1. cubic SrSnO$_{3}$ (Pm$\bar{3}$m, cubic), hole carriers: r²SCAN + spin-orbit coupling thermopower S with 1e+18 carriers/cm³ at 600 K 800 μV K⁻¹, thermopower S with 1e+19 carriers/cm³ at 600 K 602 μV K⁻¹, thermopower S with 1e+20 carriers/cm³ at 600 K 404 μV K⁻¹, thermopower S with 1e+21 carriers/cm³ at 600 K 210 μV K⁻¹
2. BaTa$_{2}$O$_{3}$(AsO$_{4}$)$_{2}$ (R$\bar{3}$m, rhombohedral), hole carriers: r²SCAN + spin-orbit coupling thermopower S with 1e+18 carriers/cm³ at 600 K 794 μV K⁻¹, thermopower S with 1e+19 carriers/cm³ at 600 K 595 μV K⁻¹, thermopower S with 1e+20 carriers/cm³ at 600 K 397 μV K⁻¹, thermopower S with 1e+21 carriers/cm³ at 600 K 198 μV K⁻¹
3. Bi$_{6}$GeTe$_{10}$ (R$\bar{3}$m, rhombohedral), conduction-band electrons: r²SCAN + spin-orbit coupling (remark: The undoped crystal's own electrons and holes change the coefficient by 10 μV/K or more up to 10¹⁹ per cm³ at 300 K, up to 10¹⁹ at 600 K and up to 10²⁰ at 900 K, and the second set's often at heavier doping and lower temperature too. Those values hang on the gap, and on giving electrons and holes the same relaxation time. r2SCAN usually makes a gap too narrow. HSE06 gives these bands a gap of 0.02 eV) thermopower S with 1e+18 carriers/cm³ at 600 K -4 μV K⁻¹, thermopower S with 1e+19 carriers/cm³ at 600 K -56 μV K⁻¹, thermopower S with 1e+20 carriers/cm³ at 600 K -101 μV K⁻¹
4. SnSi$_{2}$O$_{6}$ (C2/c, monoclinic), hole carriers: r²SCAN + spin-orbit coupling thermopower S with 1e+18 carriers/cm³ at 600 K 812 μV K⁻¹, thermopower S with 1e+19 carriers/cm³ at 600 K 614 μV K⁻¹, thermopower S with 1e+20 carriers/cm³ at 600 K 415 μV K⁻¹, thermopower S with 1e+21 carriers/cm³ at 600 K 218 μV K⁻¹
5. Ho3AlC (Pm-3m), electrons: HSE06 thermopower S with 1e+18 carriers/cm³ at 600 K -32 μV K⁻¹, thermopower S with 1e+19 carriers/cm³ at 600 K -33 μV K⁻¹, thermopower S with 1e+20 carriers/cm³ at 600 K -45 μV K⁻¹, thermopower S with 1e+21 carriers/cm³ at 600 K -50 μV K⁻¹
6. Sr$_{2}$AlSiP (P2$_{1}$/m, monoclinic), hole carriers: HSE06 + spin-orbit coupling thermopower S with 1e+18 carriers/cm³ at 600 K 512 μV K⁻¹, thermopower S with 1e+19 carriers/cm³ at 600 K 320 μV K⁻¹, thermopower S with 1e+20 carriers/cm³ at 600 K 145 μV K⁻¹, thermopower S with 1e+21 carriers/cm³ at 600 K 41 μV K⁻¹
7. In2TeS2 (I41md), holes: HSE06 + spin-orbit coupling thermopower S with 1e+18 carriers/cm³ at 600 K 724 μV K⁻¹, thermopower S with 1e+19 carriers/cm³ at 600 K 526 μV K⁻¹, thermopower S with 1e+20 carriers/cm³ at 600 K 332 μV K⁻¹, thermopower S with 1e+21 carriers/cm³ at 600 K 153 μV K⁻¹
8. NaAl(CO$_{3}$)(OH)$_{2}$ (Imma, orthorhombic), hole carriers: r²SCAN + spin-orbit coupling (remark: The holes are so heavy that they may hop rather than move in bands, which the calculation assumes) thermopower S with 1e+18 carriers/cm³ at 600 K 813 μV K⁻¹, thermopower S with 1e+19 carriers/cm³ at 600 K 615 μV K⁻¹, thermopower S with 1e+20 carriers/cm³ at 600 K 416 μV K⁻¹, thermopower S with 1e+21 carriers/cm³ at 600 K 216 μV K⁻¹
9. PrBi$_{2}$O$_{4}$Br (P4/mmm, tetragonal), conduction-band electrons: r²SCAN + spin-orbit coupling thermopower S with 1e+18 carriers/cm³ at 600 K -442 μV K⁻¹, thermopower S with 1e+19 carriers/cm³ at 600 K -250 μV K⁻¹, thermopower S with 1e+20 carriers/cm³ at 600 K -93 μV K⁻¹
10. Cu$_{2}$ZnSiTe$_{2}$Se$_{2}$ (Fmm2, orthorhombic), hole carriers: HSE06 + spin-orbit coupling thermopower S with 1e+18 carriers/cm³ at 600 K 549 μV K⁻¹, thermopower S with 1e+19 carriers/cm³ at 600 K 357 μV K⁻¹, thermopower S with 1e+20 carriers/cm³ at 600 K 197 μV K⁻¹, thermopower S with 1e+21 carriers/cm³ at 600 K 96 μV K⁻¹
11. BaGa$_{2}$Se$_{4}$ (Cccm, orthorhombic), hole carriers: HSE06 + spin-orbit coupling thermopower S with 1e+18 carriers/cm³ at 600 K 642 μV K⁻¹, thermopower S with 1e+19 carriers/cm³ at 600 K 445 μV K⁻¹, thermopower S with 1e+20 carriers/cm³ at 600 K 258 μV K⁻¹, thermopower S with 1e+21 carriers/cm³ at 600 K 99 μV K⁻¹
12. CaLa$_{4}$Cu$_{6}$S$_{10}$ (P$\bar{1}$, triclinic), conduction-band electrons: HSE06 + spin-orbit coupling thermopower S with 1e+18 carriers/cm³ at 600 K -680 μV K⁻¹, thermopower S with 1e+19 carriers/cm³ at 600 K -482 μV K⁻¹, thermopower S with 1e+20 carriers/cm³ at 600 K -287 μV K⁻¹, thermopower S with 1e+21 carriers/cm³ at 600 K -110 μV K⁻¹